When antisite In on the Ga sublattice in InGaZnO4 in P2/m, No. 10 (Ga/Zn row ordering, q = 0) is calculated with r²SCAN, the Bader charge of one In atom 0.0 Å from the defect center is 1.89 e, the avg. Bader charge (4 O sites, 2.1 Å from defect center) is -1.29 e, the Bader charge of one O atom 2.2 Å from the defect center is -1.30 e, the Bader charge of one Ga atom 3.1 Å from the defect center is 1.93 e, the avg. Bader charge (2 Zn sites, 3.2 Å from defect center) is 1.33 e and the avg. Bader charge (2 Ga sites, 3.4 Å from defect center) is 1.92 e.